Computed values

## VSn2TaTe7Se [Pm]
vdW-DF2 results
volume: 35 Å³ per atom

## C12H12Cl4AuN2 [P-1]
rVV10 results
volume: 12 Å³ per atom

## CsSnH [P21/m]
DFT (PBEsol) results
volume: 32 Å³ per atom

## Hg2Zn3S5 [R3m], -2% uniaxial strain along [1-100]
HSE06 hybrid DFT results
volume: 22 Å³ per atom

## Co5 Cr2 W1 [Cmmm]
SevenNet-0 (machine-learned potential) results
volume: 12 Å³ per atom

## Ca1 In2 [R-3m]
WC results
volume: 29 Å³ per atom

## Cr5 Nb6 Ni1 [Immm]
HISS results
volume: 14 Å³ per atom

## Fe2 La2 O3 S2 [I4/mmm], ferromagnetic (101) planes stacked antiferromagnetically
DFT (PBEsol) results
volume: 15 Å³ per atom

## Al3 Ga2 N5 [Imm2]
CHGNet 0.3.0 (machine-learned potential) results
volume: 11 Å³ per atom

## PdIn [Cmcm]
vdW-DF3-opt2 results
volume: 20 Å³ per atom

## In1 S2 Sb3 Te4 [Pm], +1% (001) biaxial strain
SevenNet-0+D3(BJ) (machine-learned potential) results
volume: 29 Å³ per atom

## La3 Mg3 Ni1 Pd2 [P-62m]
DFT (PBEsol) results
volume: 23 Å³ per atom